An O atom (bonded to 1 In and 2 Zn; 3.66 Å from the defect) at interstitial H (charge -1; as H on metal; nearest metals Zn at 1.8 Å, In at 2.0 Å, Ga at 2.8 Å, Ga at 3.1 Å and In at 3.2 Å) in amorphous form of InGaZnO₄ was studied in r²SCAN (remark: such values missed their lab check; a learned potential made the glass; usually not the lowest form at this charge), where its quadrupole coupling C_Q of ¹⁷O equals 3.09 MHz and its field-gradient asymmetry η equals 0.49.

a-Al₂O₃/a-InGaZnO₄ interface with a nearby oxygen vacancy (mixed In/Zn coordination (2 In, 2 Zn), 6.4 Å inside a-InGaZnO₄ from interface 1) was studied in r²SCAN (remark: one site in one model; shallow levels aren't counted; the defect moves or rebonds away from this site; a lower structure may be missing), where its stable charge across the gap of amorphous InGaZnO4 equals 2 e.

an intermediate in the gas-phase exchange of ligands between Rh(CH₂CHCH₂)₃ and AlCl₃ to give Rh(CH₂CHCH₂)₂Cl and Al(CH₂CHCH₂)Cl₂ (S = 0, new bonds formed and old bonds not yet broken) was studied in ωB97M-V//ωB97X-D3(BJ) (remark: not checked against measurements), where its enthalpy at 298 K relative to the separated reactants equals -102.3 kJ/mol.

A freestanding [110]-oriented nanowire, 0.8 nm in diameter, of NbAs (niobium arsenide) in No. 109 (periodic Nb₇As₇ cell of 14 atoms, current parallel to the wire, at 300 K) was studied in r²SCAN (remark: not checked against measurements; partly reconstructed from the ideal cut; another spin state competes), where its ballistic conductance (Fermi level shifted by -0.2 eV) equals 2.88 G₀, its ballistic conductance (Fermi level shifted by -0.1 eV) equals 2.88 G₀, its ballistic conductance (Fermi level shifted by +0.1 eV) equals 2.99 G₀ and its ballistic conductance (Fermi level shifted by +0.2 eV) equals 3.27 G₀.

gas-phase ligand exchange between Ga(CH₃)₃ and Zn(C₂H₅)₂ to form Ga(C₂H₅)(CH₃)₂ and Zn(C₂H₅)(CH₃) was studied in ωB97X-D3(BJ), where its Ga-C distance (reacting bond in the first reactant) equals 1.97 Å, its Ga-C Mayer bond order (reacting bond in the first reactant) equals 1.03, its Hirshfeld charge on the Ga in the first reactant equals 0.52 e, its Zn-C distance (reacting bond in the second reactant) equals 1.96 Å, its Zn-C Mayer bond order (reacting bond in the second reactant) equals 0.97 and its Hirshfeld charge on the Zn in the second reactant equals 0.48 e.

the loss of one H atom from adsorbed CH₃C(C)C(C)CH₂ to the Ru(0001) surface, leaving CH₂C(C)C(C)CH₂* and H*, at an oxygen precoverage of 3.9 atoms per nm² (surface cell area 1.02 nm²) was studied in RPBE//rev-vdW-DF2 (remark: the layer rearranges into a higher form than its reference, and a lower one may exist), where its activation barrier from the adsorbed reactant equals 1.23 eV, its reverse activation barrier from the separately adsorbed products equals 0.68 eV and its energy of the transition state less that on the clean surface, both relative to the gas equals 1.09 eV.

Within DD-RSH-CAM, an Au substitutional on Ga in CuAu-I GaAlAs₂ (atomically ordered alloy) is found to have a distance from the Au atom to its nearest neighbour, As (charge -2) of 2.51 Å and a displacement of the Au atom from the lattice site (charge -2) of 0.05 Å.

Within harmonic transition-state theory on RPBE//rev-vdW-DF2, the elementary step CoH(PF₃)₄* → CoH(PF₃)₃* + PF₃* on CoAl(110) with mixed Al/Co termination (remark: only an estimate, as no saddle converged; a reactant or product has no intact minimum; further bonds break past the saddle; the reactant is unbound in this method, so this means little) is found to have a log10 of the forward rate constant in s⁻¹ (200 °C) of -8.4, a log10 of the forward rate constant in s⁻¹ (300 °C) of -4.7 and a log10 of the forward rate constant in s⁻¹ (400 °C) of -2.1.